{"compound": "P63/mmc BN(0001) on P42/nmc ZrO2(101)", "method": "r²SCAN+rVV10 with HSE06 band edges", "valence offset (film less substrate) [eV]": 2.16, "conduction offset (film less substrate) [eV]": 1.99}
{"compound": "dysprosium chloride (010) [Cmcm]/aluminum antimonide (111)B [F-43m] heterostructure", "method": "r²SCAN+rVV10 with HSE06 band edges", "remark": "4f levels left out", "valence offset (film less substrate) [eV]": -2.89, "conduction offset (film less substrate) [eV]": 0.339}
{"compound": "SrBi2O4(100) [C2/m]/lanthanum zirconate (110) [Fd-3m] heterostructure", "method": "r²SCAN+rVV10 with HSE06 band edges", "valence offset (film less substrate) [eV]": 0.625, "conduction offset (film less substrate) [eV]": -1.39}
{"compound": "zinc tin antimonide (110) [I-42d]/SrCuAs(10-10) [P63/mmc] heterostructure", "method": "r²SCAN+rVV10 with HSE06 band edges", "valence offset (film less substrate) [eV]": -0.116, "conduction offset (film less substrate) [eV]": -0.279}